Simulation summary

When VMnGe (space group No. 62) is calculated with r2SCAN, the volume is 14.2 A^3/atom. When EuIrGe3 (space group I4mm) is calculated with r2SCAN (remark: metallic, and in good metals electrons carry most of the heat), the B/G ratio is 2.13, the longitudinal sound velocity is 4.19 km/s, the v_t is 2.25 km/s, the average sound speed v_avg is 2.51 km/s, the T_D is 277 K and the minimum lattice thermal conductivity κ_min is 0.66 W/mK. When Y3Al4Sn2 (space group No. 12) is calculated with r2SCAN, the average net Bader charge per Y atom is 1.54 e and the average net Bader charge per Sn atom is -2.23 e. We ran r2SCAN on HfFeAl5 (space group P4/mmm) and found that its bulk modulus B_0 is 111 GPa. We ran r2SCAN on SrCa2Pd9 (space group R-3m) and found that its calculated energy band gap is 0.00 eV. We ran r2SCAN on the 119Sn Mössbauer parameters of Sn(SO3)2 (space group No. 14) and found that its isomeric shift of Sn referred to CaSnO3 or SnO2 is -0.05 mm/s, its QS(Sn) is -0.24 mm/s, its EFG V_zz (Sn) is 2.60 ×10²¹ V/m² and its quadrupole asymmetry parameter for tin is 0.84. When HfPd14Cu (space group No. 123) is calculated with r2SCAN, the D(E_F) with spin-orbit interaction is 1.01 per eV per atom. When TiV2Sn (space group No. 131) is calculated with r2SCAN, the resistivity–mean free path product along the worst axis is 35.8 ×10⁻¹⁶ Ω m². We ran r2SCAN on Sr3Pd2Cu2Ge4 (space group No. 71) and found that its rigidity modulus is 33.8 GPa, its Young's modulus is 87.5 GPa, its negative ratio of transverse to axial strain is 0.29, its density is 6.25 g/cm^3, its hydrostatic bulk modulus is 69.2 GPa and its Ranganathan–Ostoja-Starzewski anisotropy index is 0.15. When InSe3 (space group No. 1) is calculated with r2SCAN+rVV10, the hole DOS effective mass is 3.7 m₀, the hole effective density of states (Nv) at 300 K is 1.8e+20 cm^-3 and the energy separation between the two highest valence bands is 0.33 eV. When Sc2NiPdSb2 (space group Pm) is calculated with r2SCAN, the average Bader volume of Sc is 11.5 Å3, the average Bader volume of Ni is 17.1 Å3, the average Bader volume of Pd is 22.3 Å3 and the average Bader volume of Sb is 28.9 Å3. We ran r2SCAN+rVV10 shifted to the HSE06 gap on Cs3TbDy2Se6 (space group No. 12) and found that its n(589 nm, E ⊥ ab) is 2.36, its real part of the refractive index for E ∥ b at 589 nm is 2.46 and its RI at 589 nm (along a) is 2.46. We ran HSE06 on C15H13F2NO4 (space group No. 2) and found that its calculated direct gap E_g^dir is 3.42 eV and its calculated band-gap energy (incl. SOC) is 3.34 eV. We ran r2SCAN on Na2VPN4 (space group No. 82) and found that its average net Bader charge per Na atom is 0.86 e, its average net Bader charge per V atom is 2.03 e, its average net Bader charge per P atom is 3.57 e and its average net Bader charge per N atom is -1.83 e. When CaAs3 (space group No. 2) is calculated with r2SCAN, the elastic constant C11 is 105 GPa, the elastic constant C12 is 21.2 GPa, the elastic constant C13 is 21.3 GPa, the elastic constant C22 is 78.4 GPa, the elastic constant C23 is 24.7 GPa and the elastic constant C33 is 98.5 GPa. We ran r2SCAN+rVV10 on TlSn2Br5 (space group I4/mcm) and found that its thallium 6s occupation number per atom is 2.0, its band center ε_6s − E_VBM of occupied Tl states is -3.57 eV, its thallium 6p occupation number per atom is 0.8, its tin 5s occupation number per atom is 1.9, its band center ε_5s − E_VBM of occupied Sn states is -4.82 eV and its tin 5p occupation number per atom is 1.5. When Ni14AlGe (space group P4/mmm) is calculated with r2SCAN, the average net Bader charge per Ni atom is -0.16 e, the average net Bader charge per Al atom is 2.04 e and the average net Bader charge per Ge atom is 0.19 e. When AgScP2O7 (space group No. 5) is calculated with HSE06, the calculated direct gap E_g^dir is 5.36 eV and the calculated band-gap energy (incl. SOC) is 4.93 eV. When CuInTiS4 (space group No. 74) is calculated with r2SCAN, the reflection dip wavelength λ_dip is 530 nm and the minimum reflectance of the dip is 23 %. We ran r2SCAN+U on TlNpO(PO4) (space group No. 15) and found that its net magnetization is 0.38 μB/atom. When Ga4SnSb2Te (space group No. 121) is calculated with r2SCAN+rVV10, the formation energy relative to the convex hull is 21 meV per atom, the atomization energy per atom is 3.15 eV atom⁻¹, the density is 5.51 g/cm^3 and the formation energy with SOC is -0.184 eV atom⁻¹. We ran r2SCAN+rVV10 on CrCl2F4 (space group No. 12) and found that its current spin polarisation P is 5 %. We ran r2SCAN+U on Ca2MnSbO6 (space group No. 11) and found that its magnitude of the spin contribution to the manganese magnetic moment in the presence of SOC is 3.40 μB. We ran r2SCAN on Gd4NCl5 (space group No. 12) and found that its formation energy relative to the convex hull is 32 meV per atom, its atomization energy per atom is 4.87 eV atom⁻¹ and its density is 5.81 g/cm^3. We ran r2SCAN on Sr2Cu5Si3 (space group No. 72) and found that its EFG V_zz (Sr) is 2.07 ×10²¹ V/m², its quadrupole asymmetry parameter for strontium is 0.44, its magnitude of e²qQ/h at the Sr site is 15.2 MHz and its highest NQR transition frequency for Sr is 2.50 MHz. We ran r2SCAN+U on Ni3PoO6 (space group No. 146) and found that its opposite-spin valence band edge below the VBM is 0.16 eV and its opposite-spin conduction band edge above the CBM is 0.07 eV. We ran r2SCAN on Ni2Pd5Cu (space group I4/mmm) and found that its electronic DOS at the Fermi energy is 0.71 per eV per atom. When KB3H8 (space group P21/m) is calculated with r2SCAN, the B–H nearest-neighbor distance is 1.20 Å and the K–H nearest-neighbor distance is 2.76 Å. When K3Y2PuSe6 (space group C2/m) is calculated with r2SCAN+rVV10, the electron band mass is 15.00 m₀. When CaScInGa (space group No. 99) is calculated with r2SCAN, the gallium 4s occupation number per atom is 1.4, the occupied Ga 4s band centre relative to E_F is -6.28 eV, the gallium 4p occupation number per atom is 2.6 and the occupied Ga 4p band centre relative to E_F is -2.09 eV. When Ru2VGa (space group Fm-3m) is calculated with r2SCAN, the R(450 nm) is 69 %, the R(550 nm) is 65 %, the R(633 nm) is 64 % and the R(650 nm) is 63 %. When YSe (space group No. 194) is calculated with r2SCAN, the interband contribution to ε_2 at 0.5 eV is 57, the interband contribution to ε_2 at 0.75 eV is 56, the interband contribution to ε_2 at 1 eV is 32, the interband contribution to ε_2 at 1.25 eV is 20, the interband contribution to ε_2 at 1.5 eV is 19 and the interband contribution to ε_2 at 2 eV is 8.0.